1. Hf₂Sn in Cmmm: r2SCAN meta-GGA colour CIELAB (L*) 78, colour CIELAB (a*) -1, colour CIELAB (b*) 4, colour CIELAB (C*) 4
2. RbNaZn₃O₄ in Cm: r2SCAN meta-GGA electron density of states mass 0.30 m_e, effective density of conduction states at 300 K 4e+18 per cm³, distance to the next conduction band 3.91 eV, hole mass 3.1 m_e, hole density of states mass 4.8 m_e, effective density of valence states at 300 K 2.7e+20 per cm³
3. CaLaFeMoO₆ in Pc: r2SCAN+U magnetisation 0.29 T
4. ZrNi₄Al₃ in R3̄m: r2SCAN meta-GGA formation energy -0.59 eV/atom
5. Ta₃Ru in Cmcm: r2SCAN meta-GGA mean Bader charge (Ta) 0.46 e, mean Bader charge (Ru) -1.37 e
6. Tl₂Mn₃Cl₈ in C2/m: r2SCAN+U+rVV10 shifted to the HSE06 gap refractive index at 589 nm (along b) 1.87, refractive index at 589 nm (at 3° from c) 1.87, refractive index at 589 nm (nearly perpendicular to the bc plane) 1.93
7. Rb₃Y₂BiSe₆ in C2/m: HSE06 hybrid DFT calculated least direct gap 3.56 eV, calculated band gap with spin-orbit coupling 2.67 eV, calculated least direct gap with spin-orbit coupling 2.69 eV
8. Rb₂Cr₂O(AsO₄)₂ in Pnma: r2SCAN+U effective density of valence states at 300 K 1.6e+20 per cm³, distance to the next valence band of its spin 0.11 eV, distance to the valence top of the other spin 0.12 eV